Simulation summary

- Au₄RbCsP₂ [I4̄m2, No. 119]: r2SCAN+rVV10 m_e* (∥ ab) 0.18 m_0, m_e* along c 4.7 m_0
- In₉Ag₂Ba [P6/mmm, No. 191]: r²SCAN spectral extent of optical hyperbolicity 0.00 eV, mean ε2 over 800–2500 nm (interband only, no Drude term) 68
- C₂H₆F₃NOSi [P2₁/c, No. 14]: r2SCAN+rVV10 E_hull 318 meV per atom, cohesive energy of the solid 4.31 eV/atom, density ρ 1.80 g cm⁻³
- Sc2Pd4ZnSn [R-3m]: r²SCAN average volume per atom 17 Å³ per atom
- C₆H₉N₁₅O₄ [P1̄, No. 2]: HSE computed energy band gap 2.3 eV
- Ba2YAlTe5 [Cmc21]: r2SCAN+rVV10 electron effective mass along the a axis 0.21 m_0, m_e* along c 0.81 m_0, electron effective mass m_e* along the b direction 1.8 m_0
- TiFe4Al8 [I4/mmm]: r²SCAN reflectance dip wavelength 440 nm, dip reflectance 43 %
- Ga₃Ir₂Rh [P4/mmm, No. 123]: r²SCAN real part of the relative permittivity at 633 nm 3.3, optical dielectric constant (imaginary part, 633 nm) 16